DFT results

formula & space group & functional & result \\
\hline
In3Al4P4As3 & R3m & r2SCAN & E$_f$ -0.52 eV/atom \\
Co$_3$GeIrSi$_3$ & R3, No. 146 & PBEsol+DMFT & largest long-lived d-shell local moment in the paramagnetic state 0.099 μ_B; highest instantaneous on-site magnetic moment of the d electrons 1.334 μ_B; mass enhancement m*/m 1.284 \\
AgSe$_2$Y & P$\bar{4}$2$_1$m, No. 113 & PET-MAD-S 1.6 (machine-learned potential) & volume 24.6 A^3/atom \\
O$_6$Si$_2$Sn & C2, No. 5 & HSE06 & computed energy gap 5.33 eV \\